With DFT-HSE06, we obtain for tetragonal CoCuAuNi₂ [#99] (remark: doubtful: the cell isn't fully relaxed) an electronic DOS in a window of about ±0.2 eV centered on the Fermi energy of 0.337 states/eV per atom, a DOS spin polarization near EF of -32.32 % and a largest local magnetic moment (spin contribution) of 2.331 μ_B.
With optPBE-vdW, we obtain for hexagonal HgTe [#194] (at 0.5 GPa) an electronic DOS in a window of about ±0.2 eV centered on the Fermi energy of 0.639 states/eV per atom.
Calculations on trigonal HfV₂SiC₄ [#156] (at 16 GPa) with optB88-vdW yield an electronic DOS in a window of about ±0.2 eV centered on the Fermi energy of 0.638 states/eV per atom.
Calculations on MnCo4In3 [R-3m] (+1.5% biaxial strain in the (0001) plane) with DFT-r2SCAN yield an electronic DOS in a window of about ±0.2 eV centered on the Fermi energy of 0.906 states/eV per atom, a DOS spin polarization near EF of -52.75 % and a largest local magnetic moment (spin contribution) of 3.698 μ_B.
With DFT-r2SCAN, we obtain for orthorhombic Cr₂Te [#63] (remark: doubtful) an electronic DOS in a window of about ±0.2 eV centered on the Fermi energy of 0.444 states/eV per atom, a DOS spin polarization near EF of 45.13 % and a largest local magnetic moment (spin contribution) of 2.640 μ_B.
Calculations on Al3N2As [I-4m2] with r²SCAN+D4 yield an electronic DOS in a window of about ±0.2 eV centered on the Fermi energy of 0.048 states/eV per atom.
Calculations on tetragonal Ta₄V₅ [#139] with LDA (VWN) yield an electronic DOS in a window of about ±0.2 eV centered on the Fermi energy of 1.546 states/eV per atom.
Calculations on cubic TiMo₃ [#225] (+1% biaxial strain in the (111) plane) with DFT (LDA) yield an electronic DOS in a window of about ±0.2 eV centered on the Fermi energy of 0.814 states/eV per atom and a mean Fermi speed of 5.554 10⁵ m/s.
With DFT-PBEsol, we obtain for orthorhombic RuNi₅ [#38] (+3.6% biaxial strain in the (010) plane, other dimensions held) an electronic DOS in a window of about ±0.2 eV centered on the Fermi energy of 1.787 states/eV per atom, a DOS spin polarization near EF of -51.96 %, a largest local magnetic moment (spin contribution) of 0.792 μ_B, an energy relative to the unstrained structure of 42.91 meV/atom and a ⟨σ∥⟩ (tension positive) of 15.96 GPa.
With TPSS, we obtain for orthorhombic TaRh₃Co₃Al [#38] (+2.25% shear strain between [001] and [010]) an electronic DOS in a window of about ±0.2 eV centered on the Fermi energy of 0.874 states/eV per atom.
Calculations on Sb2AsTe [R-3m] with TM (remark: doubtful) yield an electronic DOS in a window of about ±0.2 eV centered on the Fermi energy of 0.549 states/eV per atom and a mean Fermi speed of 10.32 10⁵ m/s.
Calculations on Nb4InGaC2 [P-6m2] with BLYP yield an electronic DOS in a window of about ±0.2 eV centered on the Fermi energy of 0.467 states/eV per atom.
With DFT (LDA), we obtain for tetragonal Zr₄MoN₄ [#87] (-0.75% biaxial strain in the (001) plane) an electronic DOS in a window of about ±0.2 eV centered on the Fermi energy of 0.226 states/eV per atom.
Calculations on monoclinic Nb₂TaV₂Al [#12] with DFT-r2SCAN yield an electronic DOS in a window of about ±0.2 eV centered on the Fermi energy of 0.919 states/eV per atom.
Calculations on Pt2Al3 [P-3m1] (+2.25% shear strain between [0001] and [1-100]) with HSE03 yield an electronic DOS in a window of about ±0.2 eV centered on the Fermi energy of 0.157 states/eV per atom.
With DFT-r2SCAN, we obtain for hexagonal Pd₂Co₃In₃ [#189] an electronic DOS in a window of about ±0.2 eV centered on the Fermi energy of 0.486 states/eV per atom, a DOS spin polarization near EF of -31.11 % and a largest local magnetic moment (spin contribution) of 1.724 μ_B.
Calculations on Zr3Pt [Cmcm] with DFT-PBEsol yield an electronic DOS in a window of about ±0.2 eV centered on the Fermi energy of 0.987 states/eV per atom, an isotropic shear modulus μ (Hill approximation) of 36.10 GPa, a polycrystalline Young's modulus (Hill) of 98.41 GPa, a ν_VRH of 0.363, a polycrystalline longitudinal elastic wave velocity vl of 4.207 km s⁻¹ and a transverse wave speed cT in a polycrystalline solid of 1.952 km s⁻¹.
With r²SCAN+SOC, we obtain for LaPdCuZn [R3m] an electronic DOS in a window of about ±0.2 eV centered on the Fermi energy of 0.583 states/eV per atom and a mean Fermi speed of 5.113 10⁵ m/s.
Calculations on Y3Ir2AgIn3 [P-62m] (at 4 GPa) with DFT-r2SCAN yield an electronic DOS in a window of about ±0.2 eV centered on the Fermi energy of 0.591 states/eV per atom.
Calculations on VMo3 [Fm-3m] (at 5 GPa) with DFT-PBEsol yield an electronic DOS in a window of about ±0.2 eV centered on the Fermi energy of 0.524 states/eV per atom, a mean Fermi speed of 6.555 10⁵ m/s, an isotropic shear modulus μ (Hill approximation) of 118.7 GPa, a polycrystalline Young's modulus (Hill) of 312.4 GPa, an elastic stiffness constant C11 of 498.0 GPa and an elastic stiffness constant C12 of 176.2 GPa.
Calculations on orthorhombic ordered LaScHf₀.₅Zr₀.₅Pt₂ [#21] (+2.25% shear strain between [100] and [001]) with DFT-r2SCAN yield an electronic DOS in a window of about ±0.2 eV centered on the Fermi energy of 0.784 states/eV per atom, an energy relative to the unstrained structure of 1.837 meV/atom and a shear stress τ of 1.124 GPa.
Calculations on an atomically thin sheet of PuI₃ with PBEsol+SOC (remark: doubtful) yield an electronic DOS in a window of about ±0.2 eV centered on the Fermi energy of 1.964 states/eV per atom.
Calculations on orthorhombic Zr₃NbCN₂ [#44] with DFT-PBEsol yield an electronic DOS in a window of about ±0.2 eV centered on the Fermi energy of 0.468 states/eV per atom.
With DFT-PBEsol, we obtain for SrPdCuZn [R3m] an electronic DOS in a window of about ±0.2 eV centered on the Fermi energy of 0.416 states/eV per atom, a mean Fermi speed of 6.500 10⁵ m/s, an isotropic shear modulus μ (Hill approximation) of 25.87 GPa, a polycrystalline Young's modulus (Hill) of 67.46 GPa, an elastic stiffness constant C11 of 126.6 GPa and an elastic stiffness constant C12 of 54.23 GPa.